Computed values

With HSE, we obtain for Na2MgSiTe4 [I-4] a calculated least direct gap of 2.49 eV and a calculated band gap with spin-orbit coupling of 2.12 eV. Calculations on TiVO$_3$ [R3c, no. 161] with r2SCAN+U yield a calculated least direct gap of 1.11 eV. With HSE, we obtain for Cs3NaPt2Te6 [C2/m] a calculated least direct gap of 1.29 eV and a calculated band gap with spin-orbit coupling of 0.67 eV. With HSE, we obtain for tetragonal tungstic oxide [P4/nmm, no. 129] a calculated least direct gap of 1.76 eV, a calculated band gap with spin-orbit coupling of 1.73 eV, a density of 6.94 g/cm³ and an energy above competing phases of 8 meV/atom. Experimentally, WO3 (P21/c) has a smallest direct gap of 3.5 eV (direct optical gap, photoelectrochemical), a band gap of 2.7 eV and a density of 7.16 g/cm³.